In5N2P2Sb (I-4m2), neutral N vacancy, 30-atom cell, from the pure elements; DFT (r2SCAN); formation energy: 0.1 eV
MgCO3 (P321), neutral Mg vacancy (site 1 of 2), 45-atom cell, from the pure elements; DFT-PBEsol; formation energy: 8.8 eV
orthorhombic AlNi₈RhLa₂ (Cmmm), neutral nickel monovacancy (next to 1 Al, 3 La, 7 Ni and 1 Rh), 36-atom cell, from the pure elements; hybrid DFT (HSE06) (remark: doubtful: it includes the strain energy of another functional's geometry); formation energy: 0.8 eV
triclinic Pb₈S₄SeTe₃ (P1̄), neutral selenium-on-lead antisite (site 1 of 4), 32-atom cell, from the pure elements; DFT-PBEsol; formation energy: 2.1 eV
orthorhombic PdRb₂Se₂ (Immm), neutral selenium self-interstitial, 35-atom cell, from the pure elements; r2SCAN+D3(BJ)-ATM; formation energy: 0.8 eV
triclinic Pd₈Pt₂Mg (P1̄), neutral palladium-on-platinum antisite, 33-atom cell, from the pure elements; MACE-MPA-0 (machine-learned potential); formation energy: 0.0 eV
rhombohedral Nb₃Al₄C₆ (R3̄m), neutral aluminum-on-niobium antisite (site 1 of 2), 52-atom cell, from the pure elements; hybrid DFT (HSE06) (remark: doubtful: it includes the strain energy of another functional's geometry); formation energy: 2.4 eV
Sc3As2Te (I4/mmm), neutral As vacancy, 30-atom cell, from the pure elements; DFT (LDA) (remark: doubtful: it includes the strain energy of another functional's geometry); formation energy: 3.7 eV
trigonal Pt₂IrY₃Mg₃ (P31m), neutral platinum-on-magnesium antisite, 27-atom cell, from the pure elements; r2SCAN+SOC (remark: doubtful: it includes the strain energy of another functional's geometry); formation energy: -0.5 eV
Nb4B2SnS (P-6m2), neutral B-on-S antisite, 32-atom cell, from the pure elements; PET-OMAD-S (machine-learned potential); formation energy: 2.2 eV
trigonal In₈Se₇S (P3m1), neutral sulfur-on-selenium antisite (site 7 of 7), 48-atom cell, from the pure elements; r2SCAN+D3(BJ); formation energy: -0.2 eV
hexagonal NbWS₄ (P6̄m2), neutral niobium monovacancy, 24-atom cell, from the pure elements; PET-OMAD-S (machine-learned potential) (remark: doubtful: it includes the strain energy of another functional's geometry); formation energy: 5.9 eV
monoclinic Sn₃Ge₄ (Cm), neutral germanium monovacancy (site 2 of 8), 42-atom cell, Sn-rich; DFT (r2SCAN); formation energy: 1.7 eV
rhombohedral VNb₄TaN₆ (R3), neutral niobium monovacancy (site 2 of 2), 48-atom cell, from the pure elements; hybrid DFT (HSE06) (remark: doubtful: it includes the strain energy of another functional's geometry); formation energy: 3.1 eV
tetragonal BiAl₂Pd₉ (P4/mmm), neutral aluminum monovacancy, 48-atom cell, from the pure elements; r2SCAN+D3(BJ)-ATM+SOC (remark: doubtful: it includes the strain energy of another functional's geometry); formation energy: 3.7 eV
Hf4FePt (P4/mcc), neutral O interstitial, 24-atom cell, from the pure elements; r2SCAN+rVV10; formation energy: -4.7 eV
triclinic Ga₂ZnBa₈ (P1̄), neutral gallium monovacancy, 33-atom cell, from the pure elements; PET-MAD-S 1.6 (machine-learned potential); formation energy: 1.7 eV
cubic Zn₄RhSc (F4̄3m), neutral rhodium monovacancy, 24-atom cell, from the pure elements; MACE-MPA-0 (machine-learned potential); formation energy: 3.1 eV
cubic SnZnRhRu (F4̄3m), neutral tin-on-rhodium antisite, 32-atom cell, from the pure elements; DFT (r2SCAN); formation energy: 3.4 eV
tetragonal BiPd₉V₂ (P4/mmm), neutral bismuth-on-vanadium antisite, 24-atom cell, from the pure elements; SevenNet-l3i5 (machine-learned potential); formation energy: 0.4 eV
skutterudite Pt₄LaGe₁₂, neutral carbon interstitial, 34-atom cell, from the pure elements; DFT (r2SCAN); formation energy: 2.4 eV
monoclinic SnPb₅Te₆ (P2/m), neutral tellurium-on-lead antisite (site 2 of 3), 24-atom cell, from the pure elements; SCAN (remark: doubtful: it includes the strain energy of another functional's geometry); formation energy: 1.8 eV
cubic Zr₆ScN₈ (Fm3̄m), neutral nitrogen self-interstitial, 30-atom cell, from the pure elements; hybrid DFT (HSE06) (remark: doubtful: it includes the strain energy of another functional's geometry); formation energy: 3.5 eV
Y3Sb (P1), neutral H interstitial, 32-atom cell, Y-rich; hybrid DFT (HSE06) (remark: doubtful: it includes the strain energy of another functional's geometry); formation energy: -1.1 eV
triclinic AlGa₃N₂Sb₂ (P1), neutral nitrogen monovacancy (site 2 of 4), 32-atom cell, from the pure elements; SCAN+rVV10 (remark: doubtful: it includes the strain energy of another functional's geometry); formation energy: 1.8 eV
ThSiSe (I4/mmm), neutral Se vacancy, 30-atom cell, from the pure elements; GAM (remark: doubtful: it includes the strain energy of another functional's geometry); formation energy: 2.8 eV
orthorhombic W₂S₃Se (Imm2), neutral sulfur monovacancy (site 1 of 3), 24-atom cell, from the pure elements; HSE06+D3(BJ) (remark: doubtful: it includes the strain energy of another functional's geometry); formation energy: 4.2 eV
HfPt3Se8 (P-3m1), neutral Pt vacancy (site 2 of 2), 36-atom cell, from the pure elements; HSE06+D3(BJ) (remark: doubtful: it includes the strain energy of another functional's geometry); formation energy: 4.4 eV
hexagonal Ta₄B₃Sn (P6₃/mmc), neutral tantalum monovacancy (6-fold site), 48-atom cell, from the pure elements; hybrid DFT (HSE06) (remark: doubtful: it includes the strain energy of another functional's geometry); formation energy: 8.1 eV
monoclinic Ga₈TeSe₃S₄ (Pm), neutral selenium monovacancy (site 1 of 3), 32-atom cell, from the pure elements; DFT (LDA) (remark: doubtful: it includes the strain energy of another functional's geometry); formation energy: 3.0 eV
orthorhombic Zn₆Sr₅ (Cmmm), neutral zinc monovacancy (site 3 of 3), 33-atom cell, Sr-rich; DFT-PBEsol; formation energy: 0.4 eV
trigonal TiHf₂Te₆ (P3̄m1), neutral tellurium monovacancy (site 2 of 3), 36-atom cell, from the pure elements; HSE06+D3(BJ) (remark: doubtful: it includes the strain energy of another functional's geometry); formation energy: 3.0 eV